An In atom (bonded to 5 O; 3.43 Å from the defect) at interstitial H (charge -1; as H on metal; nearest metals Zn at 1.6 Å, In at 1.9 Å, In at 3.0 Å, In at 3.4 Å and In at 3.5 Å) in amorphous indium gallium zinc oxide with an atomic ratio of In:Ga:Zn = 3:1:1 was studied in r²SCAN (remark: such values missed their lab check, which had only other elements; a learned potential made the glass; usually not the lowest form at this charge), where its indium-115 quadrupolar coupling C_Q equals -260 MHz and its quadrupolar asymmetry equals 0.75.